HSE run on Cu4PtNi intermetallic [Pm] finished: calculated E_gap = 0.00 eV
GGA-PBEsol run on W2Fe3As (tungsten iron arsenide) [P63/mmc], 120° spin structure finished: avg. NN distance r_NN = 2.447 angstrom
r²SCAN run on PbGe3Te4 [R3m], under 3 GPa finished: calculated minimum direct band gap = 0.599 eV
r²SCAN+SOC run on Ag7In [Fmmm] finished: mean atomic volume = 17.8 Å³ per atom